DFT results

Crystal, Space group, Functional, Result
rhombohedral ThPa3O8, "R-3m, rhombohedral", r2SCAN meta-GGA, electric field gradient Vzz at Th 7.54 ×10²¹ V/m²; η of the EFG at Th 0.00; magnitude of e²qQ/h at the Th site 567 MHz; max. NQR freq. (Th) 170 MHz
hexagonal TaFe6P4, "P-6m2, hexagonal", r2SCAN meta-GGA, electric field gradient Vzz at Ta -3.41 ×10²¹ V/m²; η of the EFG at Ta 0.00; magnitude of e²qQ/h at the Ta site 262 MHz; max. NQR freq. (Ta) 56.1 MHz